{"compound": "BGe₃NbTa₄", "space_group": "No. 162", "system": "no spin", "method": "PBE", "formation energy per atom [eV/atom]": -0.48}
{"compound": "NbOCl2", "space_group": "P21/c", "system": "gap: HSE06, wavelength: 589, thickness: 500", "method": "r2SCAN+rVV10 with independent particles and HSE06's gap, at 589 nm", "589 nm refractive index": 2.46, "birefringence value (Δn) at λ = 589 nm": 0.689}
{"compound": "AlZn₂Zr", "space_group": "No. 123", "method": "r2SCAN", "magnetic moment [μB per atom]": 0.00}
{"compound": "rhodochrosite (manganese carbonate)", "method": "r2SCAN+U", "crystallographic density Dx [g/cm³]": 3.69, "formation energy ΔEcp relative to the most competing phases [meV/atom]": -161, "lab value": "density = 3.7 g/cm³ (rhombohedral, single crystal)"}